α-cristobalite SiO2(101) with 4.9 single silanols per nm², etch step (*O)2(*S)SiF + HF(g) + H2O(g) → (*O)(*S)SiF2 + *OH + H2O(g) (HF breaking the Si-O back bond, with H2O as the proton's relay; S in place of one of the site's O neighbours), 1.63 nm² cell by rev-vdW-DF2//r2SCAN+rVV10 (remark: not checked against measurements) → co-adsorption energy of both molecules before reaction (negative if bound) -1.19 eV, energy change of reaction, separated reactants to products after desorption 0.14 eV, reaction energy ΔE = E(separated products) − E(separated reactants), best site found -0.26 eV, energy of the adsorbed product state with respect to the separated reactants -0.22 eV
(111) surface of silicon with one H atop every top-layer Si atom, etch step (*Si)2SiF2 + HF(g) + H2O(g) → (*Si)SiF3 + *SiH + H2O(g) (HF breaking the Si-Si back bond, with H2O as the proton's relay; once the site has reacted with 1 HF), 1.15 nm² cell by HSE06-D3(BJ)//r2SCAN+rVV10 (remark: not checked against measurements) → co-adsorption energy of both molecules before reaction (negative if bound) -0.71 eV, energy change of reaction, separated reactants to products after desorption -1.03 eV, energy of the adsorbed product state with respect to the separated reactants -1.21 eV, ΔE_des of the gaseous product 0.18 eV